| crystal | case | theory | remark | result |
|---|---|---|---|---|
| phosphosilicate glass (PSG) with P:Si = 1:8 (Si₃₂P₄O₇₄ model) | reaction Si-O + HCl → Si-Cl + H-O of one molecule with one Si-O bond, at one 1.63 Å bond picked as typical, with the attacked Si bonded to 4 O, and the leaving O to 2 Si at an angle of 156° to the bond, in the product | r2SCAN+rVV10 | the glass is a bond-switching model | Bader charge of the attacked Si 3.20 e; Bader charge of the leaving O -1.47 e; Bader charge of the molecule's Cl -0.77 e; Bader charge of the transferred H 0.66 e |
| a-SiCN:H with 39 at.% H (modeled as Si₃₆N₂₂C₂₈H₅₄) | reaction Si-C + NH3 → Si-NH2 + H-C of one molecule with one Si-C bond, at one 1.89 Å bond picked for a low product, with the attacked Si bonded to 1 H, 1 N and 2 C, and the leaving C to 1 H and 3 Si at angles of 90°, 110° and 146° to the bond, with the molecule beside it, before it reacts | r2SCAN+rVV10 | the glass is a bond-switching model | Bader charge of the attacked Si 2.83 e; Bader charge of the leaving C -2.10 e; Bader charge of the molecule's N -1.19 e; Bader charge of the transferred H 0.40 e |
| vitreous SiO₂ | reaction Si-O + HCl → Si-Cl + H-O of one molecule with one Si-O bond, at one 1.63 Å bond picked for a low product, with the attacked Si bonded to 4 O, and the leaving O to 2 Si at an angle of 143° to the bond, with the molecule beside it, before it reacts | r2SCAN+rVV10 | a learned potential made the glass | Bader charge of the attacked Si 3.27 e; Bader charge of the leaving O -1.63 e; Bader charge of the molecule's Cl -0.34 e; Bader charge of the transferred H 0.34 e |
| Si₄₀C₄₄H₆₀ model of a-SiC:H at 42 at% H | reaction Si-CH3 + H2O → Si-OH + CH4 of one molecule with one Si-CH3 bond, at one 1.88 Å bond picked for a low transition state, with the attacked Si bonded to 2 C and 2 Si, and the leaving C to 3 H and 1 Si at angles of 108°, 109° and 114° to the bond, in the product | r2SCAN+rVV10 | the glass is a bond-switching model | Bader charge of the attacked Si 1.56 e; Bader charge of the molecule's O -1.44 e |
| hydrogenated amorphous silicon carbonitride (SiCN:H) with 21% H (modelled as Si46N32C26H28) | reaction Si-H + HF → Si-F + H2 of one molecule with one Si-H bond, at one 1.49 Å bond picked as typical, with the attacked Si bonded to H at 1.49, N at 1.87, C at 1.88 and C at 1.98 Å, and the leaving H to 1 Si, at the transition state | r2SCAN+rVV10 | the glass is a bond-switching model | Bader charge of the attacked Si 2.78 e; Bader charge of the leaving H -0.48 e; Bader charge of the molecule's F -0.78 e; Bader charge of the transferred H 0.43 e |
| organosilicate glass (SiCOH) in porous form (methyl:Si = 2:3, cell formula Si₂₇C₁₈O₄₅H₅₄) | reaction Si-O + H2O → Si-OH + H-O of one molecule with one Si-O bond, at one 1.62 Å bond picked as typical, with the attacked Si bonded to 3 O and 1 C, and the leaving O to 2 Si at an angle of 141° to the bond, with the molecule beside it, before it reacts | r2SCAN+rVV10 | the glass is a bond-switching model | Bader charge of the attacked Si 3.15 e; Bader charge of the leaving O -1.64 e; Bader charge of the molecule's O -1.25 e; Bader charge of the transferred H 0.62 e |
| vitreous Si₄O₅N₂ | reaction Si-O + NH3 → Si-NH2 + H-O of one molecule with one Si-O bond, at one 1.61 Å bond picked as typical, with the attacked Si bonded to 3 O and 1 N, and the leaving O to 2 Si at an angle of 149° to the bond, in the product | r2SCAN+rVV10 | a learned potential made the glass; other bonds change too | Bader charge of the attacked Si 3.20 e; Bader charge of the leaving O -1.42 e; Bader charge of the molecule's N -1.69 e; Bader charge of the transferred H 0.61 e |
| carbon-doped oxide (SiCOH) with one CH3 for every three Si (amorphous Si₃₀C₁₀O₅₅H₃₀ model) | reaction Si-O + NH3 → Si-NH2 + H-O of one molecule with one Si-O bond, at one 1.62 Å bond picked as typical, with the attacked Si bonded to 4 O, and the leaving O to 2 Si at an angle of 137° to the bond, before the molecule comes | r2SCAN+rVV10 | the glass is a bond-switching model | Bader charge of the attacked Si 3.27 e; Bader charge of the leaving O -1.63 e |